Relaxed structures from a DFT study of Ag on Ti's site in TiO2 (P42/mnm)

They can include metastable forms, forms that only their symmetry keeps from distorting, and reference structures, such as a clean host or a free molecule. Many lattices were held, and may come from another functional. Learned potentials proposed many of the starting structures, and made any amorphous part.

A supercell with the defect (1 Ag, 96 O and 47 Ti atoms, net moment 1 μB), relaxed in HSE06:
144
Lattice="0 9.1924 8.8595 9.1924 0 -8.8595 0 9.1924 -8.8595" pbc="T T T"
O 7.779 7.78 -14.761
Ti 9.178 9.18 -14.754
O 8.299 5.491 -13.288
O 5.49 8.3 -13.289
O 8.298 10.088 -13.278
Ti 6.906 11.485 -13.288
O 7.788 7.788 -11.808
Ti 4.589 9.185 -11.813
O 6.004 10.599 -11.815
O 7.787 12.382 -11.815
O 8.299 5.488 -10.334
Ti 6.902 6.891 -10.335
O 5.488 8.299 -10.334
O 3.715 10.097 -10.343
O 8.298 10.088 -10.334
Ti 6.894 11.49 -10.348
O 5.491 12.895 -10.344
O 8.291 14.672 -10.342
O 7.794 3.183 -8.86
Ti 4.597 4.595 -8.859
O 5.997 5.997 -8.86
O 3.183 7.795 -8.861
O 7.788 7.788 -8.861
Ti 4.615 9.201 -8.858
O 6.001 10.599 -8.86
O 7.787 12.386 -8.86
Ti 9.165 13.778 -8.856
Ti 6.864 2.328 -7.397
O 5.49 3.703 -7.389
O 3.701 5.492 -7.389
O 8.298 5.489 -7.386
Ti 2.326 6.861 -7.392
Ti 6.892 6.886 -7.382
O 5.488 8.299 -7.387
O 3.714 10.095 -7.378
O 8.298 10.088 -7.387
Ti 2.305 11.496 -7.371
Ti 6.89 11.489 -7.373
O 5.491 12.894 -7.377
O 8.29 14.67 -7.378
Ti 6.858 16.079 -7.378
O 8.283 0.911 -7.317
O 0.907 8.287 -7.323
O 6 1.405 -5.908
O 3.194 3.196 -5.916
O 7.789 3.193 -5.907
Ti 4.599 4.6 -5.875
Ti 9.185 4.591 -5.904
O 1.402 6.004 -5.909
O 5.998 5.999 -5.917
O 3.19 7.792 -5.908
O 7.788 7.789 -5.913
Ti 4.583 9.191 -5.906
O 1.414 10.607 -5.902
O 6.003 10.599 -5.906
O 3.202 12.395 -5.888
O 7.787 12.383 -5.905
Ti 4.589 13.78 -5.915
Ti 9.186 13.801 -5.907
O 5.99 15.184 -5.887
O 3.703 0.895 -4.432
Ti 2.298 2.308 -4.428
O 0.894 3.704 -4.432
O 5.491 3.704 -4.441
O 3.702 5.493 -4.441
O 8.3 5.492 -4.433
Ti 2.29 6.904 -4.427
Ti 6.903 6.904 -4.428
O 0.894 8.299 -4.418
O 5.49 8.3 -4.432
O 3.703 10.086 -4.429
O 8.298 10.088 -4.443
Ti 2.29 11.488 -4.427
Ti 6.904 11.482 -4.427
O 0.893 12.895 -4.429
O 5.49 12.895 -4.42
O 3.702 14.683 -4.42
Ti 6.89 16.083 -4.427
O 3.203 3.203 -2.975
Ti 0.003 4.588 -2.951
O 1.406 6.005 -2.956
O 5.991 5.992 -2.974
O 3.189 7.789 -2.956
O 7.778 7.78 -2.96
Ti 4.606 9.196 -2.955
O 6.003 10.596 -2.953
O 7.791 12.383 -2.952
Ti 0.008 13.801 -2.95
Ti 4.594 13.788 -2.985
O 1.403 15.194 -2.954
O 3.192 16.983 -2.954
Ti 4.607 4.606 -2.946
Ti 0.001 9.191 -2.943
O 1.405 10.598 -2.949
O 3.195 12.388 -2.946
O 5.998 15.191 -2.946
Ti 2.336 2.319 -1.474
O 0.904 3.717 -1.483
O 3.702 5.493 -1.484
Ti 2.303 6.894 -1.481
Ti 6.886 6.894 -1.487
O 0.895 8.299 -1.474
O 5.479 8.292 -1.483
O 3.705 10.088 -1.474
O 8.286 10.099 -1.539
Ti 2.296 11.5 -1.474
Ti 6.866 11.524 -1.464
O 0.895 12.898 -1.475
O 5.491 12.895 -1.472
O 3.702 14.684 -1.473
Ti 2.33 16.056 -1.457
O 0.909 17.476 -1.543
Ag 0 0.001 -0.001
O 1.478 1.48 -0.002
O 3.214 3.213 -0.002
Ti 0.023 4.607 0
Ti 4.601 4.6 0
O 1.406 6.002 -0.001
O 5.979 5.981 0
O 7.715 7.715 0.001
O 3.192 7.788 -0.001
Ti 0.001 9.192 0
Ti 4.576 9.186 -0.002
O 1.404 10.599 -0.001
O 6.01 10.592 0
O 3.195 12.39 -0.001
O 1.399 15.204 -0.001
O 0.902 3.715 1.481
O 3.701 5.492 1.482
Ti 2.3 6.894 1.492
O 0.894 8.299 1.472
O 5.478 8.29 1.481
O 3.705 10.088 1.473
Ti 2.29 11.497 1.48
O 0.894 12.899 1.473
Ti -0.001 9.195 2.942
O 1.405 10.599 2.946
O 1.406 6.004 2.954
O 3.189 7.788 2.954
Ti 4.601 9.206 2.956
Ti 2.291 6.904 4.433
O 0.895 8.299 4.416
Ti 0.023 9.21 5.894
O 1.414 10.606 5.898
